{"formula": "reaction SbCl2(NCO)(g) + e⁻ → SbCl(NCO)⁺(g) + Cl(g) + 2e⁻", "xc": "B2GP-PLYP-D3(BJ)//ωB97X-D3(BJ)", "remark": "not checked against measurements", "0 K thermochemical limit for the reaction [eV]": 11.45}
{"formula": "GaMg", "sg": "I41/a", "case": "at the r2SCAN equilibrium geometry", "xc": "DFT-PBEsol", "ρλ along the a axis at constant λ [×10⁻¹⁶ Ω m²]": 13.4, "product of bulk resistivity and electron mean free path for current along c, with constant mean free path [×10⁻¹⁶ Ω m²]": 22.4, "resistivity-mean free path product ρλ in the constant-λ approximation (from the orientationally averaged conductivity) [×10⁻¹⁶ Ω m²]": 15.4}
{"formula": "Ti(HBr)(NH)Br2* → Ti(NH)Br2* + HBr* on N/Ti-terminated TiN(100)", "xc": "optB88-vdW//rev-vdW-DF2", "remark": "the same calculation in rev-vdW-DF2 missed its lab check; freeing the products takes more than this barrier; a reactant or product has no intact minimum", "forward activation barrier from the adsorbed reactant [eV]": 0.06}
{"formula": "Ru(0001), with a quarter layer of O in hcp hollows (2×2)", "case": "surface Ru atom (bonded to 9 Ru, and to C of the adsorbate; 1.2 Å below the adsorbate-free surface's top heavy atom; one of 2 alike) beside reacted GaMe3 (split into CH3Ga (on Ru) and 2 × CH3 (on Ru)), coverage 0.99 per nm²", "xc": "r2SCAN+rVV10", "remark": "other products may be lower", "length of the shortest ruthenium–ruthenium bond [Å]": 2.59, "longest Ru–Ru bond length [Å]": 2.71, "Ru–C(ads) bond length [Å]": 2.14}